We ran DD-PBE0 on HSE06 geometries on a Mn substitutional in c-elemental silicon (0 charge state, S = 3/2, near-C3v symmetry) (remark: may be spin-contaminated) and found that its total spin population on the Mn atoms is 3.80 electrons and its total spin population on the Si atoms is -0.80 electrons.

When an interstitial O2 molecule in amorphous In-Ga-Zn oxide (In:Ga:Zn = 3:1:2) (at a site beside a void where it rests at charge 0 as a triplet O2 molecule, with O bonded to In at 2.64 Å, and O bonded to In at 2.53 Å, In at 2.59 Å) is calculated with r2SCAN (remark: a learned potential made the glass; not checked against measurements, and a related check on crystals missed; one site in one model), the (0/-2) thermodynamic transition level below the conduction band edge is 0.81 eV, the (0/-1) thermodynamic transition level below the conduction band edge is 0.71 eV and the (-1/-2) thermodynamic transition level below the conduction band edge is 0.92 eV.

When the formation of [WO2F(OH)(H2O)2] and H2O from [WO2(OH)2(H2O)2] and HF in aqueous solution is calculated with ωB97M-V/SMD//B3LYP-D4 with no outer waters (remark: not checked against measurements, and ωB97M-V/SMD's mean absolute error on binding constants is 8.1 log units), the logarithmic equilibrium constant log K at 25 °C is 7.1 and the ΔG°_rxn(25 °C) is -40.8 kJ mol⁻¹.

When cleavage of the WCl5–OH bond in gas-phase WCl5(OH) is calculated with PBE0-D3(BJ)//ωB97X-D3(BJ) (remark: not checked against measurements), the energy required to break the bond at T = 0 K is 2.83 eV.

When the aqueous-phase oxidation of SiF3-SnH3 (a cluster representing SiGeSn) at the Si-Sn bond by the HO2⁻ ion (3 additional explicit water molecules, 1 M etchant, stepwise oxidation) is calculated with LC-ωPBE-D3(BJ)/SMD//B3LYP-D4 (remark: this method missed its lab check), the Gibbs energy of the fourth intermediate relative to the separated reactants (with the bond broken and a new group on the center, 25 °C) is -26.0 kJ/mol, the ΔG‡ of TS5 measured from the separated reactants (H-transfer step, 25 °C) is -15.9 kJ mol⁻¹, the Gibbs energy of the fifth intermediate relative to the separated reactants (with the bond broken and a new group on the center, 25 °C) is -27.5 kJ/mol, the Gibbs energy of the sixth transition state relative to the separated reactants (Si-Sn forms, 25 °C) is -6.4 kJ/mol, the INT6 adduct free energy at 25 °C referenced to infinitely separated reactants is -33.3 kJ mol⁻¹ and the Gibbs energy of the seventh transition state relative to the separated reactants (Si-O breaks, 25 °C) is -30.6 kJ/mol.

We ran RPBE on an O dangling bond on an O with a single Hf neighbor near the interface of amorphous HfO2 on single-layer WSe2 (1.2 Å into the amorphous HfO2 from interface 1, total charge 0, reaction: O-H + H′2 → O-H′ + HH′) (remark: one path at one site in one model; not checked against measurements) and found that its relative energy of the initial configuration (zero: neutral passivated defect alone + gaseous H2) is 0.37 eV and its relative energy of the final state (zero = neutral passivated site alone + H2 gas) is 0.37 eV.

We ran r2SCAN + a Boltzmann size-effect model on B27 titanium monosilicide ((101) single crystal, transport along [010], fully diffuse surface scattering (p = 0)) (remark: not checked against measurements; its bulk resistivity comes from a calculation that missed its lab check) and found that its resistivity of a 5 nm wide square wire at 295 K is 75.4 μΩ cm, its resistivity of a 10 nm wide square wire at 295 K is 48.2 μΩ cm and its resistivity of a 20 nm wide square wire at 295 K is 34.0 μΩ cm.

When the gas-phase dissociation YCl3(NHMe2) → YCl2(NHMe2) + Cl is calculated with PBE0-D3(BJ)//ωB97X-D3(BJ) (remark: not checked against measurements), the energy required to break the bond at T = 0 K is 5.65 eV.

When the gas-phase reaction P(SiH3)3 → P(SiH3)2 + SiH3 is calculated with a collision-limit estimate on r2SCAN-D4//PBE0-D3(BJ) (remark: not checked against measurements), the log10 k_∞ (s⁻¹), upper bound, 200 °C is -13.1, the log10 k_∞ (s⁻¹), upper bound, 300 °C is -7.6 and the log10 k_∞ (s⁻¹), upper bound, 400 °C is -3.7.

We ran r2SCAN on HSE06 geometries on an Au-on-Si substitution in low quartz (silicon dioxide) (charge +1, spin 1, about C1 symmetry, nucleus: O with 1 Si at 1.65 Å and 1 Au at 1.87 Å, 1.87 Å from the atom with the most spin, the lower in isotropic coupling's size of 2 such) (remark: in a test radical the isotropic part was over 25% off the all-electron value) and found that its isotropic hyperfine interaction with the oxygen-17 nucleus is -18.6 MHz and its anisotropic part b of the ¹⁷O hyperfine interaction (A∥ = a_iso + 2b) is -24.5 MHz.

When a Cl atom (bonded to Si, and to Mo of the surface; one of 3 alike) of intact adsorbed SiCl4 on pristine Mo(110) (at a coverage of 0.89/nm²) is calculated with RPBE ΔSCF on r2SCAN+rVV10 geometries (remark: not checked against measurements; at best metastable, as a reacted form is lower), the Cl 2p3/2 CLS vs. Si-bonded Cl in gas-phase SiCl4 (WF of the adsorbate-free surface added) is -1.45 eV.

When Mo2C (Pbcn) (r2SCAN structure, axes a < c < b) is calculated with LAK + Boltzmann transport with a constant mean free path (remark: the same calculation in r2SCAN missed its lab check), the apparent carrier concentration from the magnitude of the mean Hall coefficient at 295 K is 6.39 ×10²² cm⁻³ and the carrier Hall mobility normalised to a mean free path of 1 nm at 295 K is 0.917 cm² V⁻¹ s⁻¹.

We ran ωB97X-D3(BJ) on the transition state of the gas-phase ligand exchange Pt(CH3)3Cp + AlH3 → PtH(CH3)2Cp + AlH2(CH3) (singlet path, step 1 of 2) and found that its length of the Pt–C bond that is cleaved in the reaction is 2.11 Å, its Pt–C Mayer BO (bond cleaved in the reaction) is 0.79, its length of the Al–H bond that is cleaved in the reaction is 1.59 Å, its Al–H Mayer BO (bond cleaved in the reaction) is 0.80, its Pt-H internuclear distance for the bond formed in going from reactants to products is 2.39 Å and its Pt-H Mayer bond order (bond formed by the reaction) is 0.12.

When the reaction HfCp(NMe2)3 → Hf(C5H5)(NMe2)2* + NMe2* (HfCp(NMe2)3 = (cyclopentadienyl)tris(dimethylamido)hafnium) at a full inhibitor layer of 3-hexyne (bound by hexyne → C6H9* + ½ H2; 2.7 per nm²), less one molecule per cell, on bare Cu(111) (1.48 nm² cell) is calculated with rev-vdW-DF2//r2SCAN+rVV10 (remark: not checked against measurements; an unconfirmed saddle; the inhibitors move aside, over an unknown barrier), the energy of the transition state with respect to the separated reactants is 1.29 eV, the E_a from the adsorbed state is 2.14 eV and the ΔE‡ shift of the TS level by the inhibitor (inhibited − uninhibited, best site on each) is 1.49 eV.

When gaseous SnCl2(OEt) (name: dichloro(ethoxo)tin) is calculated with ωB97X-D3(BJ), the center-to-ligand d_min(Sn–Cl) is 2.320 Å, the longest Sn–Cl distance from the central atom to a ligand is 2.335 Å, the r(Sn-O) is 1.956 Å, the angle subtended at Sn by two Cl atoms is 108 °, the smallest angle between Sn–Cl and Sn–O bonds at the same Sn atom is 104 ° and the max. bond angle Cl-Sn-O is 106 °.

We ran rev-vdW-DF2 on CH3C(CH2)OH(a) → CH3C(CH)OH(a) + H(a) on the Ir(211) facet and found that its length of the breaking C-H bond in the transition state is 1.50 Å, its modulus of the imaginary harmonic frequency of the transition structure on a rigid slab is 792 1/cm, its net Bader charge on the adsorbate in the activated complex is -0.02 e and its ZPVE correction to the forward barrier height is -0.15 eV.